DFT results

In the lab, Sb2Te3 (R-3m) shows a band gap of 0.3 eV (tetradymite, 298 K). According to HSE06+D3(BJ), rhombohedral Sb2Te3 (space group R-3m, no. 166) has a theoretical largest eigenvalue gap in the neighborhood of the Fermi level of 0.367 eV and a theoretical electronic gap between occupied and empty levels of 0.367 eV.